Calculations on RbKCdS2 [I-4m2] with DFT (PBEsol) yield a mean electron mass of 0.22 m_e.
With HSE06 hybrid DFT, we obtain for In3GaNSb3 [R3m] a density of states within about 0.2 eV of the Fermi level of 0.106 states/eV per atom.
With r2SCAN+D3(BJ), we obtain for Te5Se3O18 [R3] a hole mass (harmonic mean over directions) of 4.315 m_e, a highest zone-centre vibration of the computed cell of 825.7 cm⁻¹ and an energy of mixing from Te4O9 and Se4O9 in the R-3 structure of -29.04 meV/atom.
With r2SCAN meta-GGA, we obtain for CsSrH2F [P4/mmm] ((001) in-plane biaxial strain of +3%, no out-of-plane cell relaxation) a mean distance to the nearest neighbour of 2.642 Å, a shortest distance from F to its first shell of neighbours of 2.383 Å and a longest distance from F to its first shell of neighbours of 2.383 Å.
With HSE06 hybrid DFT, we obtain for NiCoSe2 [R-3m] a density of states within about 0.2 eV of the Fermi level of 0.058 states/eV per atom, a spin polarisation near the Fermi level of -77.95 % and a largest spin moment on one atom of 0.916 μB.
With DFT-LDA, we obtain for TiMoS4 [R3m] (-1.6% [1-100] uniaxial strain) a volume of 16.9 Å³/atom.
With PET-OMat-S (machine-learned potential), we obtain for Sr6Bi3I2Br [C2/m] a volume of 41.2 Å³/atom.
Calculations on Rb2K2BeAsP [R3m] with DFT-LDA yield a mean electron mass of 0.26 m_e.